Computed values

1. ordered SrI0.5Cl1.5 in Amm2, orthorhombic: r²SCAN+rVV10 me*[001] 0.43 m_0, me* along a 0.46 m_0, me* along b 0.48 m_0
2. K2MgRuH6 (potassium magnesium ruthenium hydride) in P-3m1, trigonal: r2SCAN meta-GGA electron effective mass in the ab plane 1.1 m_0, me*[001] 0.77 m_0